DFT results

clean (101) surface of anatase TiO2, top Ti atom (originally bonded to 5 O) carrying 3 CH3COO (the surface has 3 H on its O atoms), 1.55 nm² surface cell; r2SCAN+rVV10 (remark: a state may be metastable); Bader charge of the Ti atom 2.36 e; total Bader charge of the ligands -1.97 e; outward displacement of the Ti atom 0.32 Å; length of the Ti atom's shortest bond to the surface 1.90 Å; number of the Ti atom's remaining bonds to the surface 4